DFT results

| compound | symmetry | case | theory | remark | result |
|---|---|---|---|---|---|
| InCu3O2 | #166 | - | WC | - | mean density of states in a window of roughly ±0.2 eV centred on E_F 0.081 states/eV per atom |
| Ru3Rh | #187 | - | DFT-PBEsol | doubtful | mean density of states in a window of roughly ±0.2 eV centred on E_F 0.832 states/eV per atom; average electron speed at the Fermi level 5.440 10⁵ m/s; directionally averaged bare plasma frequency 7.514 eV; Drude plasma frequency for light polarized in the basal plane 8.038 eV; bare c-axis plasma frequency ω_p,c 6.339 eV; ab-plane ρ × λ 4.857 10⁻¹⁶ Ω m² |
| Cu2MnSnTe4 | #121 | - | DFT-PBEsol | - | mean density of states in a window of roughly ±0.2 eV centred on E_F 0.283 states/eV per atom; DOS spin polarization near E_F 0.02 %; max. atomic spin moment m_s 3.813 μB |
| RuNbTe4 | - | two-dimensional (2D) nanosheet, at the lattice parameters of TaNbTe4 | DFT-PBEsol | - | mean density of states in a window of roughly ±0.2 eV centred on E_F 0.258 states/eV per atom |
| LiTi3Se6 | #164 | (0001)-plane biaxial strain: +2.4% | PBE+D3(BJ) | - | mean density of states in a window of roughly ±0.2 eV centred on E_F 0.484 states/eV per atom; energy difference ΔE with respect to the unstrained lattice 9.860 meV per atom; mean in-plane stress σ_∥ (positive = tensile) 3.247 GPa |
| PbGe | #119 | at the lattice parameters of SnGe | DFT-r2SCAN | - | mean density of states in a window of roughly ±0.2 eV centred on E_F 0.412 states/eV per atom; average electron speed at the Fermi level 12.97 10⁵ m/s |
| Zr3Cu | #221 | ε_[111] = -1.5%, uniaxial | DFT-PBEsol | - | mean density of states in a window of roughly ±0.2 eV centred on E_F 1.195 states/eV per atom; average electron speed at the Fermi level 3.029 10⁵ m/s; energy difference ΔE with respect to the unstrained lattice 1.126 meV per atom; uniaxial stress (tension positive) -1.290 GPa |
| YRu3Si2 | #191 | (10-10)-plane biaxial strain: -3% | DFT-PBEsol | doubtful | mean density of states in a window of roughly ±0.2 eV centred on E_F 0.743 states/eV per atom |